DFT results

r2SCAN + Landauer transport gives P-decorated Σ5 (310)[001] symmetric tilt GB in face-centred cubic Cu (replacing Cu, 2.47 solute atoms per nm²) (remark: this method missed its lab check on pure metals' clean boundaries; may not be converged) a RA_doped − RA_clean of 0.191 fΩ m², a specific resistance (resistance × area) of 0.344 fΩ m², a mean electron reflectivity of 28.2 % and a Landauer conductance per unit area of 0.8212 ×10¹⁵ S/m².
LAK + Landauer transport gives interstitial F at the Σ9 (221)[1-10] symmetric tilt grain boundary in CsCl-type RuAl (3.75 solute atoms per nm²) (remark: the same calculation in r2SCAN missed its lab check on pure metals' clean boundaries; may not be converged) a RA_doped − RA_clean of 0.516 fΩ m², a specific resistance (resistance × area) of 1.42 fΩ m², a mean electron reflectivity of 66.1 % and a Landauer conductance per unit area of 0.4668 ×10¹⁵ S/m².
r2SCAN + Landauer transport gives H interstitial at the asymmetric Σ75 (3 4̄ 0)/(2 1̄1 10) grain boundary in bcc Mo (52.2°) (ML-potential energy ranking 2 of 210 (1 = lowest energy), solute loading 0.67 atoms per nm²) (remark: this method missed its lab check on pure metals' clean boundaries) a RA_doped − RA_clean of 0.011 fΩ m², a specific resistance (resistance × area) of 0.955 fΩ m², a mean probability of electron backscattering into the (3 4̄ 0) grain for incidence from that grain of 53.3 %, a mean probability of electron backscattering into the (2 1̄1 10) grain for incidence from that grain of 52.6 % and a Landauer conductance per unit area of 0.5542 ×10¹⁵ S/m².
r2SCAN + Landauer transport predicts that C at the Σ11 (113)[11̄0] STGB in fcc Rh (interstitial, 8.35 solute atoms/nm²) (remark: this method missed its lab check on pure metals' clean boundaries) has a RA_doped − RA_clean of 0.235 fΩ m², a specific resistance (resistance × area) of 0.430 fΩ m², a mean electron reflectivity of 50.3 % and a Landauer conductance per unit area of 1.170 ×10¹⁵ S/m².
r2SCAN + Landauer transport predicts that Al at the (112̄2)[11̄00] symmetric tilt grain boundary in hcp Ru (replacing Ru, 4.23 solute atoms per nm²) (remark: this method missed its lab check on pure metals' clean boundaries; may not be converged) has a RA_doped − RA_clean of 0.235 fΩ m², a specific resistance (resistance × area) of 0.627 fΩ m², a mean electron reflectivity of 51.3 % and a Landauer conductance per unit area of 0.8182 ×10¹⁵ S/m².
r2SCAN + Landauer transport predicts that Si at the Σ11 (113)[11̄0] STGB in fcc Ir (replacing Ir, 2.72 solute atoms per nm²) (remark: this method missed its lab check on pure metals' clean boundaries; may not be converged) has a RA_doped − RA_clean of 0.188 fΩ m², a specific resistance (resistance × area) of 0.473 fΩ m², a mean electron reflectivity of 49.1 % and a Landauer conductance per unit area of 1.038 ×10¹⁵ S/m².
PBEsol + Landauer transport predicts that B-for-Si substitution at the (113) twin boundary of C54-TiSi₂ (2.79 at./nm² of solute, a < b < c) (remark: the same calculation in r2SCAN missed its lab check on pure metals' clean boundaries; may not be converged) has a RA_doped − RA_clean of 0.090 fΩ m², a specific resistance (resistance × area) of 1.75 fΩ m², a mean electron reflectivity of 51.2 % and a Landauer conductance per unit area of 0.2930 ×10¹⁵ S/m².
r2SCAN + Landauer transport predicts that S at the asymmetric 52.2° grain boundary (3 -4 0)/(2 -11 10) (Σ75) in CsCl-type NiAl (lowest arrangement found, 3.25 solute atoms per nm²) (remark: this method missed its lab check on pure metals' clean boundaries; the solute changed the boundary's structure; may not be converged) has a RA_doped − RA_clean of 0.263 fΩ m², a specific resistance (resistance × area) of 0.986 fΩ m², a mean probability of electron backscattering into the (3 4̄ 0) grain for incidence from that grain of 50.2 %, a mean probability of electron backscattering into the (2 1̄1 10) grain for incidence from that grain of 50.6 % and a Landauer conductance per unit area of 0.5112 ×10¹⁵ S/m².